Computed values

[r²SCAN] Ti6HfNb2In3 in Cmmm: average distance from Hf to its 8 nearest neighbors = 2.876 Å
[PET-OMAD-S (machine-learned potential)] Nb2MoRu in P4/mmm: V/N = 15.9 Å3/atom